Computed values

Ca3SnTe4 (space group R-3m) by r2SCAN+rVV10 -> crystallographic density Dx 4.84 g cm⁻³, energy above the convex hull of competing phases 26 meV/atom, cohesive energy 4.01 eV/atom
Au3PTe4 (space group Pmn21) by r2SCAN+rVV10 -> crystallographic density Dx 8.17 g cm⁻³, energy above the convex hull of competing phases 199 meV/atom, cohesive energy 3.01 eV/atom, DOS(EF) 0.08 per eV per atom